With r²SCAN, we obtain for the (100) face of valentinite (Sb₂O₃) (top layer Sb, then O, from the bulk band edges) an ionisation energy of 5.27 eV.

Calculations on ordered inverse spinel TiZn₂O₄(001) surface (top layer half a plane of Zn, then O, from the bulk band edges) with HSE06 yield an ionisation energy of 7.24 eV.

With r²SCAN, we obtain for orthorhombic PbSrO₃(100) surface (Pnma) (top layer 2 O, then SrO, from the bulk band edges) an ionisation energy of 6.66 eV.

Calculations on NbZrO₄(100) surface (C2/m) (top layer O, then Nb, O and O, from the bulk band edges) with HSE06 yield an ionisation energy of 4.94 eV.

With r²SCAN, we obtain for tetragonal TiPbO₃(110) surface (top layer half a plane of O, then PbTiO, from the bulk band edges) an ionisation energy of 6.06 eV. As measured, TiPbO3 (P4mm) has an ionisation energy of 6.9 eV (valence band maximum relative to vacuum).

Calculations on Pd₂P₂O₇(001) surface (C2/c) (top layer half a plane of Pd, then 2 O, from the bulk band edges) with r²SCAN yield an ionisation energy of 7.16 eV.

Calculations on WTiCrO₆(110) surface (P4₂nm) (top layer O (out of 3 O), then 2 O (out of 3 O) and Cr₂Ti₂W₂O₆, from the bulk band edges) with HSE06 yield an ionisation energy of 6.18 eV.

With r2SCAN+rVV10, we obtain for C₁₀H₈CoN₂S₂(001) surface (C2/c) (top layer H (out of CHS), then H, C, CS (out of CHS) and C, from the bulk band edges) an ionisation energy of 4.96 eV.